We ran r²SCAN-L on In3AsSeS (C2) and found that its electronic density of states near the Fermi level (within about 0.4 eV) is 0.281 states/eV per atom. When the mercury tin bismuth arsenide Hg$_2$Sn$_2$Bi$_3$As (C2) is calculated with DFT-HSE06, the electronic density of states near the Fermi level (within about 0.4 eV) is 0.094 states/eV per atom. When Pt4SSe7 (P3m1) is calculated with DFT-r2SCAN, the electronic density of states near the Fermi level (within about 0.4 eV) is 0.185 states/eV per atom. We ran vdW-DF-cx on Cu2 S1 Si1 Te2 (Cm) and found that its electronic density of states near the Fermi level (within about 0.4 eV) is 0.273 states/eV per atom.